Computed values

[DFT-PBE] TiPtSi (F-43m), neutral titanium antisite on the platinum site, periodic cell with 24 atoms: mean outward relaxation of the nearest neighbours around the defect = 0.007 Å, maximum host-atom displacement = 0.018 Å
[DFT-PBEsol] L10 PtPd, neutral platinum vacancy defect, 32-atom supercell at -0.5% (001) epitaxial strain: mean outward relaxation of the nearest neighbours around the defect = -0.044 Å, maximum host-atom displacement = 0.062 Å
[DFT-PBE] monoclinic HfO2 (P21/c), neutral O vacancy (4-fold site), 24-atom cell: mean outward relaxation of the nearest neighbours around the defect = -0.004 Å, maximum host-atom displacement = 0.056 Å
[DFT-PBEsol] PtPd2Ni3Si3 (Amm2), neutral nickel vacancy defect (site 1 of 2), periodic cell with 36 atoms: mean outward relaxation of the nearest neighbours around the defect = -0.025 Å, maximum host-atom displacement = 0.075 Å
[DFT-PBEsol] Ta6O (C2/m), neutral oxygen vacancy defect, periodic cell with 28 atoms: mean outward relaxation of the nearest neighbours around the defect = -0.069 Å, maximum host-atom displacement = 0.292 Å
[DFT-PBEsol] PbSnTe2 (Cmmm), neutral tellurium vacancy defect (next to 2 Pb and 4 Sn), 32-atom supercell under -1% (110) biaxial strain ({100} of the parent cubic lattice): mean outward relaxation of the nearest neighbours around the defect = -0.118 Å, maximum host-atom displacement = 0.267 Å
[DFT-PBEsol] Ru5CuAl6 (Cmmm), neutral ruthenium vacancy defect (site 1 of 3), periodic cell with 24 atoms: mean outward relaxation of the nearest neighbours around the defect = -0.011 Å, maximum host-atom displacement = 0.092 Å
[DFT-PBE] PbGe7 (P3m1), neutral lead vacancy defect, periodic cell with 32 atoms: mean outward relaxation of the nearest neighbours around the defect = -0.656 Å, maximum host-atom displacement = 0.785 Å
[rev-vdW-DF2] MoReSn2S8 (Pmm2), neutral Sn-on-S antisite (next to 1 Mo and 2 Sn), 24-atom cell: mean outward relaxation of the nearest neighbours around the defect = 0.104 Å, maximum host-atom displacement = 1.124 Å
[PBE+D3(BJ)] ZrTiS4 (P-3m1), neutral titanium vacancy defect, periodic cell with 24 atoms: mean outward relaxation of the nearest neighbours around the defect = -0.018 Å, maximum host-atom displacement = 0.100 Å
[DFT-PBEsol] BiPd (P6_3/mmc), neutral palladium antisite on the bismuth site, periodic cell with 32 atoms: mean outward relaxation of the nearest neighbours around the defect = -0.080 Å, maximum host-atom displacement = 0.089 Å
[DFT-PBEsol] AgPS3 (C2/m), neutral sulfur antisite on the silver site, periodic cell with 30 atoms: mean outward relaxation of the nearest neighbours around the defect = 0.146 Å, maximum host-atom displacement = 0.560 Å